crystal & space group & functional & volume [Å³ per atom] \\
\hline
triclinic PtS₂Sn & P1 & r2SCAN+rVV10 & 19.8 \\
monoclinic Ge₃LaSc₂ & Cm & DFT-r2SCAN & 21.9 \\
orthorhombic Mo₂N₃Sc & Fdd2 & DFT-r2SCAN & 10.4 \\
tetragonal Mg₅Si & P4/nmm & DFT-r2SCAN & 22.0 \\
tetragonal CaFe₂N₃Sc & P4̄m2 & DFT-r2SCAN & 13.2 \\
CoPd2Se2 & Ibam & DFT-PBEsol & 15.3 \\
BaZr4Si2 & P4/mmm & DFT-r2SCAN & 24.7 \\
AgNbO4 & Immm & DFT-r2SCAN & 13.3 \\
orthorhombic N₄TiZr₂ & Pnma & DFT-r2SCAN & 13.5 \\
ScIn4N5 & P3m1 & DFT-r2SCAN & 15.3 \\
Sn2MoO4 & P21/c & r2SCAN+rVV10 & 15.8 \\
hexagonal chromium dinitride & P6̄m2 & DFT-r2SCAN & 7.8 \\
rhombohedral MoN₂Zn & R3m & DFT-r2SCAN & 10.4 \\
orthorhombic O₄RuZr & Pca2₁ & DFT-r2SCAN & 11.1 \\
HfAuGa & F-43m & DFT-r2SCAN & 20.0 \\
monoclinic FeInNiO₄ & P2₁/m & r2SCAN+U & 11.8 \\